{"compound": "4H-SiC(0001), with one H on each top Si atom", "system": "reaction Si-H* + MoO2Cl2 → Si-MoO2Cl* + HCl (ligand exchange on a hydrogen-ended surface), 0.98 nm² surface cell", "method": "r2SCAN+rVV10", "remark": "on the hexagonally stacked one of this polytype's two terraces; the saddle covers only part of the step", "transition-state interatomic distance of the H–Cl bond made in the reaction [angstrom]": 2.67, "transition-state interatomic distance of the Mo–Si bond made in the reaction [angstrom]": 3.04, "TS bond length of the Si–H bond that is cleaved [angstrom]": 1.70, "TS bond length of the Mo–Cl bond that is cleaved [angstrom]": 2.29, "lower bound on ν_imag at the transition state [cm⁻¹]": 191}
{"compound": "amorphous Al2O3 with 7.2 OH per nm²", "system": "reaction O-H* + WCl5 → O-WCl4* + HCl, 1.11 nm² cell", "method": "r2SCAN+rVV10", "remark": "one patch of a glass that a learned potential made; the slab has a lower form", "dTS(H–Cl) of the bond formed in the reaction [angstrom]": 1.49, "dTS(W–O) of the bond formed in the reaction [angstrom]": 1.86, "dTS(O–H) of the bond cleaved in the reaction [angstrom]": 1.29, "dTS(W–Cl) of the bond cleaved in the reaction [angstrom]": 2.69, "TS imaginary frequency (lower bound) [cm⁻¹]": 859}
{"compound": "amorphous SiO2 surface with an OH density of 4.1 nm⁻²", "system": "reaction O-H* + O-AlCl2* → (O)2AlCl* + HCl (later ligand exchange; following O-H* + AlCl3 → O-AlCl2* + HCl; the grafted Al is bonded to one O and one OH of the surface), 1.45 nm² surface cell", "method": "r2SCAN+rVV10", "remark": "one patch of a glass that a learned potential made", "transition-state interatomic distance of the H–Cl bond made in the reaction [angstrom]": 1.30, "TS bond length of the O–H bond that is cleaved [angstrom]": 2.29, "TS bond length of the Al–Cl bond that is cleaved [angstrom]": 2.36, "lower bound on ν_imag at the transition state [cm⁻¹]": 444}